{"compound": "amorphous mixed oxide of indium, gallium and zinc in the atomic proportions 1:3:6", "system": "Ga atom (bonded to 5 O; 3.97 Å from the defect) at an O vacancy holding one H (charge -1; as H on metal; the missing O was bonded to 2 Ga and 1 Zn; nearest metals Ga at 1.7 Å, Zn at 1.9 Å, Ga at 2.5 Å, Zn at 3.2 Å and Ga at 3.3 Å)", "method": "LAK on r2SCAN geometries", "remark": "such values missed their lab check; a learned potential made the glass; it may ionize in a larger cell; metals trap two of the electrons, and in HSE06 such forms are almost never as stable as charge +1", "quadrupole coupling C_Q of ⁷¹Ga [MHz]": -19.8}
{"compound": "amorphous In-Ga-O with In:Ga = 1:5", "system": "Ga atom (bonded to 4 O at 1.82 to 1.87 Å) (the highest in coupling of 3 such), defect-free, quenched sample 4", "method": "r2SCAN with semicore states", "remark": "such values missed their lab check; a learned potential made the glass", "quadrupole coupling C_Q of ⁷¹Ga [MHz]": 20.9}
{"compound": "amorphous In-Ga-O with In:Ga = 1:2", "system": "Ga atom (bonded to 4 O at 1.80 to 1.92 Å), defect-free, quenched sample 4", "method": "LAK on r2SCAN geometries", "remark": "such values missed their lab check; a learned potential made the glass", "quadrupole coupling C_Q of ⁷¹Ga [MHz]": -31.2}
{"compound": "amorphous Ga-Zn-O with Ga:Zn = 1:1", "system": "Ga atom (bonded to 4 O; 3.46 Å from the defect) at an O vacancy (charge +2; the missing O was bonded to 2 Ga and 2 Zn; nearest metals Ga at 1.8 Å, Ga at 2.0 Å, Zn at 2.1 Å, Zn at 2.6 Å and Zn at 3.4 Å)", "method": "r2SCAN meta-GGA", "remark": "such values missed their lab check; a learned potential made the glass", "quadrupole coupling C_Q of ⁷¹Ga [MHz]": 9.3, "field-gradient asymmetry η": 0.49}
{"compound": "amorphous Ga-Zn-O with Ga:Zn = 5:1", "system": "Ga atom (neighbours O at 1.82, 1.83 and 1.85 Å; H at 1.58 Å; nearest metal Ga at 3.07 Å; 1.58 Å from the defect) at an O vacancy holding one H (charge +1; as H on metal; the missing O was bonded to 3 Ga; nearest metals Ga at 1.9 Å, Ga at 2.0 Å, Ga at 2.1 Å, Ga at 3.0 Å and Ga at 3.5 Å)", "method": "r2SCAN meta-GGA", "remark": "such values missed their lab check; a learned potential made the glass", "quadrupole coupling C_Q of ⁷¹Ga [MHz]": 8.5, "field-gradient asymmetry η": 0.28}
{"compound": "amorphous mixed oxide of indium, gallium and zinc in the atomic proportions 2:1:2", "system": "Ga atom (bonded to 5 O at 1.84 to 2.10 Å), defect-free, quenched sample 6", "method": "LAK on r2SCAN geometries", "remark": "such values missed their lab check; a learned potential made the glass", "quadrupole coupling C_Q of ⁷¹Ga [MHz]": -22.0}
{"compound": "amorphous In-Ga-Zn oxide (In:Ga:Zn = 1:2:1)", "system": "Ga atom (bonded to 5 O; 3.42 Å from the defect) at interstitial H (charge +1; as a hydroxyl; nearest metals Ga at 2.3 Å, In at 2.6 Å, Ga at 2.8 Å, Ga at 2.8 Å and Ga at 2.9 Å)", "method": "HSE06 on r2SCAN geometries", "remark": "such values missed their lab check; a learned potential made the glass", "quadrupole coupling C_Q of ⁷¹Ga [MHz]": -15.8}
{"compound": "amorphous Ga-Zn-O with Ga:Zn = 2:1", "system": "Ga atom (bonded to 4 O; 3.99 Å from the defect) at an O vacancy (charge 0; the missing O was bonded to 2 Ga and 1 Zn; nearest metals Ga at 1.5 Å, Ga at 1.6 Å, Zn at 3.3 Å, Ga at 3.3 Å and Ga at 3.5 Å)", "method": "HSE06 on r2SCAN geometries", "remark": "such values missed their lab check; a learned potential made the glass", "quadrupole coupling C_Q of ⁷¹Ga [MHz]": 20.5}
{"compound": "amorphous In-Ga-O with In:Ga = 3:1", "system": "Ga atom (bonded to 5 O; 2.55 Å from the defect) at interstitial H (charge -1; as a hydroxyl; nearest metals In at 2.4 Å, Ga at 2.6 Å, In at 2.6 Å, In at 2.7 Å and In at 2.8 Å)", "method": "LAK on r2SCAN geometries", "remark": "such values missed their lab check; a learned potential made the glass; it may ionize in a larger cell; metals trap two of the electrons, and in HSE06 such forms are almost never as stable as charge +1", "quadrupole coupling C_Q of ⁷¹Ga [MHz]": 12.8}
{"compound": "amorphous mixed oxide of indium, gallium and zinc in the atomic proportions 3:1:2", "system": "Ga atom (bonded to 4 O; 3.24 Å from the defect) at interstitial H (charge +1; as a hydroxyl; nearest metals Zn at 2.3 Å, Zn at 2.5 Å, Zn at 2.8 Å, Ga at 3.1 Å and Zn at 3.1 Å)", "method": "HSE06 on r2SCAN geometries", "remark": "such values missed their lab check; a learned potential made the glass", "quadrupole coupling C_Q of ⁷¹Ga [MHz]": 23.1}
{"compound": "amorphous Ga-Zn-O with Ga:Zn = 1:5", "system": "Ga atom (bonded to 4 O; 3.54 Å from the defect) at an O vacancy (charge +2; the missing O was bonded to 4 Zn; nearest metals Zn at 2.0 Å, Zn at 2.2 Å, Zn at 2.6 Å, Zn at 2.9 Å and Zn at 3.3 Å)", "method": "r2SCAN meta-GGA", "remark": "such values missed their lab check; a learned potential made the glass", "quadrupole coupling C_Q of ⁷¹Ga [MHz]": -15.1, "field-gradient asymmetry η": 0.47}
{"compound": "a-Ga2O3", "system": "Ga atom (bonded to 4 O at 1.85 to 1.87 Å), defect-free, quenched sample 8", "method": "LAK on r2SCAN geometries", "remark": "such values missed their lab check; a learned potential made the glass", "quadrupole coupling C_Q of ⁷¹Ga [MHz]": 12.7}
{"compound": "amorphous In-Ga-Zn oxide (In:Ga:Zn = 2:1:3)", "system": "Ga atom (bonded to 4 O; 3.99 Å from the defect) at an O vacancy (charge 0; the missing O was bonded to 1 In, 1 Ga and 2 Zn; nearest metals Zn at 1.6 Å, Zn at 1.6 Å, In at 2.0 Å, Ga at 2.3 Å and Zn at 3.3 Å)", "method": "LAK on r2SCAN geometries", "remark": "such values missed their lab check; a learned potential made the glass", "quadrupole coupling C_Q of ⁷¹Ga [MHz]": 13.1}
{"compound": "amorphous mixed oxide of indium, gallium and zinc in the atomic proportions 5:1:6", "system": "Ga atom (neighbours O at 1.83, 1.86 and 1.88 Å; H at 1.57 Å; nearest metal In at 3.05 Å; 1.57 Å from the defect) at an O vacancy with one H 3.2 Å away (charge -1; as H on metal; the missing O was bonded to 1 In, 1 Ga and 1 Zn; the metals nearest to the vacant site are In at 1.7 Å, In at 2.0 Å, In at 2.3 Å, Zn at 2.3 Å and Zn at 3.7 Å)", "method": "HSE06 on r2SCAN geometries", "remark": "such values missed their lab check; a learned potential made the glass; the structure isn't a minimum in HSE06; metals trap two of the electrons, and in HSE06 such forms are almost never as stable as charge +1", "quadrupole coupling C_Q of ⁷¹Ga [MHz]": -17.9, "field-gradient asymmetry η": 0.53}
{"compound": "amorphous mixed oxide of indium, gallium and zinc in the atomic proportions 1:4:1", "system": "Ga atom (bonded to 4 O at 1.83 to 1.88 Å), defect-free, quenched sample 8", "method": "LAK on r2SCAN geometries", "remark": "such values missed their lab check; a learned potential made the glass", "quadrupole coupling C_Q of ⁷¹Ga [MHz]": -16.6}
{"compound": "amorphous mixed oxide of indium, gallium and zinc in the atomic proportions 2:1:1", "system": "Ga atom (bonded to 4 O and 1 H; to 5 O without the defect; 2.02 Å from the defect) at an O vacancy holding one H (charge -1; as H on metal; the missing O was bonded to 1 In and 2 Ga; nearest metals Ga at 1.9 Å, Ga at 2.0 Å, In at 2.3 Å, In at 3.0 Å and Zn at 3.5 Å)", "method": "r2SCAN meta-GGA", "remark": "such values missed their lab check; a learned potential made the glass; it may ionize in a larger cell; metals trap two of the electrons, and in HSE06 such forms are almost never as stable as charge +1", "quadrupole coupling C_Q of ⁷¹Ga [MHz]": 30.6, "field-gradient asymmetry η": 0.26}
{"compound": "a-InGaZnO4", "system": "Ga atom (with a share of the trapped electrons; neighbours O at 1.84, 1.97 and 2.02 Å; nearest metal Zn at 2.58 Å; 1.48 Å from the defect) at an O vacancy with one H 2.3 Å away (charge -1; as H on metal; the missing O was bonded to 1 In and 2 Ga; the metals nearest to the vacant site are Ga at 1.5 Å, Zn at 1.6 Å, Zn at 2.3 Å, Ga at 2.5 Å and Ga at 3.0 Å)", "method": "r2SCAN meta-GGA", "remark": "such values missed their lab check; a learned potential made the glass; metals trap two of the electrons, and in HSE06 such forms are almost never as stable as charge +1", "quadrupole coupling C_Q of ⁷¹Ga [MHz]": -29.6, "field-gradient asymmetry η": 0.56}
{"compound": "amorphous In-Ga-O with In:Ga = 2:1", "system": "Ga atom (bonded to 4 O; to 5 O without the defect; 2.64 Å from the defect) at interstitial H (charge -1; as H on metal; nearest metals Ga at 1.5 Å, In at 2.5 Å, Ga at 2.6 Å, Ga at 3.1 Å and In at 3.4 Å)", "method": "LAK on r2SCAN geometries", "remark": "such values missed their lab check; a learned potential made the glass; usually not the lowest form at this charge; includes a lasting rearrangement of the glass", "quadrupole coupling C_Q of ⁷¹Ga [MHz]": 29.7}
{"compound": "amorphous mixed oxide of indium, gallium and zinc in the atomic proportions 4:1:1", "system": "Ga atom (bonded to 5 O; 3.85 Å from the defect) at interstitial H (charge +1; as a hydroxyl; nearest metals In at 2.5 Å, In at 2.6 Å, In at 2.6 Å, In at 2.7 Å and Ga at 2.8 Å)", "method": "r2SCAN meta-GGA", "remark": "such values missed their lab check; a learned potential made the glass; the sign means little, as η is near 1", "quadrupole coupling C_Q of ⁷¹Ga [MHz]": -11.7, "field-gradient asymmetry η": 0.92}
{"compound": "amorphous In-Ga-Zn oxide (In:Ga:Zn = 1:3:2)", "system": "Ga atom (bonded to 4 O at 1.81 to 1.87 Å) (the higher in coupling of 2 such), defect-free, quenched sample 8", "method": "r2SCAN with semicore states", "remark": "such values missed their lab check; a learned potential made the glass", "quadrupole coupling C_Q of ⁷¹Ga [MHz]": 16.2}
{"compound": "amorphous Ga-Zn-O with Ga:Zn = 1:2", "system": "Ga atom (bonded to 4 O; to 5 O without the defect; 2.51 Å from the defect) at an O vacancy with one H 2.8 Å away (charge -1; as H on metal; the missing O was bonded to 3 Ga; the metals nearest to the vacant site are Ga at 1.5 Å, Ga at 1.6 Å, Ga at 2.5 Å, Zn at 3.3 Å and Zn at 3.7 Å)", "method": "LAK on r2SCAN geometries", "remark": "such values missed their lab check; a learned potential made the glass; metals trap two of the electrons, and in HSE06 such forms are almost never as stable as charge +1", "quadrupole coupling C_Q of ⁷¹Ga [MHz]": -20.9}
{"compound": "amorphous In-Ga-O with In:Ga = 1:1", "system": "Ga atom (neighbours O at 1.84, 2.00, 2.00 and 2.05 Å; H at 1.64 Å; nearest metal In at 3.29 Å; 1.64 Å from the defect) at an O vacancy with one H 3.3 Å away (charge -1; as H on metal; the missing O was bonded to 1 In and 2 Ga; the metals nearest to the vacant site are In at 1.5 Å, Ga at 1.7 Å, Ga at 2.7 Å, Ga at 3.5 Å and In at 3.7 Å)", "method": "HSE06 on r2SCAN geometries", "remark": "such values missed their lab check; a learned potential made the glass; metals trap two of the electrons, and in HSE06 such forms are almost never as stable as charge +1", "quadrupole coupling C_Q of ⁷¹Ga [MHz]": 13.6, "field-gradient asymmetry η": 0.71}
{"compound": "amorphous mixed oxide of indium, gallium and zinc in the atomic proportions 2:3:1", "system": "Ga atom (bonded to 4 O; to 5 O without the defect; 2.80 Å from the defect) at an O vacancy (charge 0; the missing O was bonded to 1 In and 2 Ga; nearest metals Ga at 1.6 Å, In at 1.7 Å, Ga at 2.8 Å, Ga at 3.2 Å and Ga at 3.6 Å)", "method": "LAK on r2SCAN geometries", "remark": "such values missed their lab check; a learned potential made the glass; includes a lasting rearrangement of the glass", "quadrupole coupling C_Q of ⁷¹Ga [MHz]": -16.4}
{"compound": "amorphous mixed oxide of indium, gallium and zinc in the atomic proportions 3:2:1", "system": "Ga atom (bonded to 4 O; 3.25 Å from the defect) at an O vacancy (charge +2; the missing O was bonded to 1 In, 2 Ga and 1 Zn; nearest metals In at 2.3 Å, Zn at 2.4 Å, Ga at 2.6 Å, Ga at 2.7 Å and Ga at 3.1 Å)", "method": "LAK on r2SCAN geometries", "remark": "such values missed their lab check; a learned potential made the glass; the sign means little, as η is near 1", "quadrupole coupling C_Q of ⁷¹Ga [MHz]": -18.9}